First-principles data

QSGW with the vertex predicts that KBaBi (space group P6₃/mmc, no. 194) has a vertex-corrected QSGW band gap of 0.60 eV and a minimum direct band gap from QSGW with vertex corrections of 0.60 eV. DFT-r2SCAN predicts that orthorhombic RhGe has a G of 64 GPa and a modulus of elasticity of 170 GPa. r2SCAN+rVV10 predicts that Mg4Pd4GeSb3 (space group P-43m) has a G of 33 GPa and a modulus of elasticity of 90 GPa. DFT-r2SCAN gives C15 YFe₂ a total magnetic moment per atom of 1.22 μ_B/atom. Experiment gives it a saturation moment per atom of 0.97 μB. DFT-r2SCAN predicts that Ca2Pd6Be (space group Fm-3m) has an intrinsic resistivity at 300 K of 6.9 micro-ohm cm. DFT-r2SCAN gives Ti₂TaRe₃ (space group P-3m1, no. 164) a G of 113 GPa and a modulus of elasticity of 296 GPa. DFT-r2SCAN gives alpha-Zn₃(PO₄)₂ (space group C2/c, no. 15) a crystal density of 3.83 g/cm3 and a formation energy with respect to competing phases of -20 meV per atom. Experimentally, it has a density of 3.83 g/cm³ (monoclinic). DFT-r2SCAN gives CuBeSi3As5 (space group P1) a bulk elastic modulus of 83 GPa. DFT-r2SCAN gives Hf₃NH₃ (space group R3m, no. 160) an E_form of -0.94 eV atom⁻¹. DFT-r2SCAN predicts that SmPt₂B₂C (space group I4/mmm, no. 139) (remark: 4f moments left out) has a total magnetic moment per atom of 0.00 μ_B/atom. DFT-HSE06 gives CuHgInTe₃ (space group P222₁, no. 17) a total magnetic moment per atom of 0.00 μ_B/atom. r2SCAN+rVV10 gives the (100) facet of Cs₃KNa₂Y₂(O₂)F₁₀ (space group C2/c, no. 15) a surface energy of 0.47 J/m^2.